DFT results

[r2SCAN+U] Sr3MnSn2O9 [P-3m1]: field gradient Vzz (Mn) = 0.33 ×10²¹ V/m², field gradient's asymmetry (Mn) = 0.03, quadrupole coupling size (Mn) = 2.66 MHz, highest NQR line (Mn) = 0.797 MHz, field gradient Vzz (Sn) = -0.38 ×10²¹ V/m², field gradient's asymmetry (Sn) = 0.03
[DFT-r2SCAN] chalcopyrite GaAlAs2 [I-42d]: electrons per atom (filled shells, Ga 4s) = 1.1, band centre from the valence band top (filled shells, Ga 4s) = -6.79 eV, electrons per atom (filled shells, Ga 4p) = 1.8, electrons per atom (filled shells, Al 3p) = 1.7, electrons per atom (filled shells, As 4s) = 1.4, band centre from the valence band top (filled shells, As 4s) = -10.86 eV
[DFT-r2SCAN] Hf2V3Ni [R-3m]: plasma frequency = 3.24 eV, rms Fermi velocity = 2.60 ×10⁵ m/s, resistivity times mean free path = 13.2 ×10⁻¹⁶ Ω m², lowest plasma frequency = 2.71 eV, highest plasma frequency = 3.47 eV, resistivity times mean free path along best axis = 11.7 ×10⁻¹⁶ Ω m²
[DFT-r2SCAN] YCu2AlGe [I4mm]: states at the Fermi level per eV per atom of its element (Y 4d) = 0.55, states at the Fermi level per eV per atom of its element (Cu 3d) = 0.093, states at the Fermi level per eV per atom of its element (Al 3p) = 0.33, states at the Fermi level per eV per atom of its element (Ge 4s) = 0.029, states at the Fermi level per eV per atom of its element (Ge 4p) = 0.22
[DFT-r2SCAN] Ti2Ni9Sn [P4/mmm]: absorption of a small sphere in water (400 to 700 nm) = 10 μm²/μm³, absorption of a small sphere in water (700 to 1350 nm) = 2.2 μm²/μm³
[r2SCAN shifted to the HSE06 gap] Ca2H3B5O11 [C2]: refractive index at long wavelengths = 1.62, electronic permittivity = 2.62, refractive index at 589 nm = 1.63, birefringence at long wavelengths = 0.047, birefringence at 589 nm = 0.049, Abbe number = 83; vs lab value: Ca2H3B5O11 (tyretskite, P-1): refractive index 1.642 (at 589 nm, middle principal value)
[DFT-r2SCAN] PtCrHfO6 [P42nm]: nearest neighbours (Cr–O) = 1.91 Å, nearest neighbours (Pt–O) = 1.99 Å, nearest neighbours (Hf–O) = 2.05 Å
[r2SCAN+rVV10] P2NHF4 [P21/c]: mean Bader charge (P) = 2.36 e, mean Bader charge (N) = -1.89 e, mean Bader charge (H) = 0.48 e, mean Bader charge (F) = -0.83 e